Calculated properties

With r2SCAN, we obtain for Sc4Bi2SeS [I-4m2] (on the lattice of In4Bi2SeS) a mean nearest-neighbour (NN) spacing of 2.831 Å and a mean distance between the scandium site and the 6 closest atoms of 3.017 Å.
With GAM, we obtain for trigonal RuCu3Al6 [P3m1, #156] a theoretical bandgap energy of 0.00 eV.
Calculations on tetragonal GdCr4C4 [I4/m, #87] with r2SCAN (remark: doubtful) yield a heat of formation of -0.17 eV/atom.
With r2SCAN, we obtain for Nb2Co2GeGa [Pmc21] (on the lattice of Nb2Co2GeSi) a mean nearest-neighbour (NN) spacing of 2.417 Å and a mean distance between the gallium site and the 9 closest atoms of 2.513 Å.
With rVV10, we obtain for V2Sn2S7Se [P3m1] (at 1 GPa) a DOS spin polarization near EF of 80.60 % and a largest atomic spin magnetic moment of 1.152 μ_B.
Calculations on orthorhombic CN6O [Pnma, #62] with r2SCAN+D3(BJ) yield a first-shell O bond distance (max.) of 1.217 Å.
With MS2, we obtain for H2TeNF5 [P21] (remark: doubtful: it includes the strain energy of another functional's geometry) a heat of formation of -1.38 eV/atom.
Calculations on monoclinic Fe10SnPb [C2/m, #12] with WC yield a near-Fermi-level density of states (DOS, window half-width ≈ 0.4 eV) of 0.843 states/eV per atom, a DOS spin polarization near EF of -25.12 % and a largest atomic spin magnetic moment of 2.612 μ_B.
With PBEsol+DMFT, we obtain for monoclinic FeSeO [P21/c, #14] (at 15 GPa) a theoretical bandgap energy of 0.72 eV.
With vdW-DF2, we obtain for VMn2Si [P4/mmm] a total magnetic moment per atom of 0.23 μ_B/atom.
Calculations on monoclinic Pb2Zn2Se3Te [C2, #5] with LDA (remark: doubtful: it includes the strain energy of another functional's geometry) yield a heat of formation of -0.35 eV/atom.
Calculations on cubic VCo [Pm-3m, #221] (+1.5% uniaxial strain parallel to [111]) with PBEsol yield a total magnetic moment per atom of 0.93 μ_B/atom.